First-principles data

m-ZrO₂, N_O-Sc_Zr, charge -1, spin 1/2, on the O site with 4 Zr at a mean 2.21 Å, about C1 symmetry, nucleus: Zr with 6 O at 2.09 to 2.25 Å and 1 N at 2.21 Å, 2.21 Å from the atom with the most spin by PBEsol on HSE06 geometries (remark: this charge is never the stable one; the isotropic part is numerically unsure by about 3 MHz; the isotropic part lacks core polarization) -> a_iso(⁹¹Zr) 8.72 MHz